Task: estimate the HSE06 result for the (010) surface of Ag2Cr2SnS6 (space group C2/m) (10.7 Å film).
Answer: net spin moment 0.55 Bohr magnetons per atom

Q: What does GAM give for Pd2PrSi2(100) (space group I4/mmm, #139) (4.1 Å thick) (remark: not the ground state)?
A: The net spin moment is 0.52 Bohr magnetons per atom.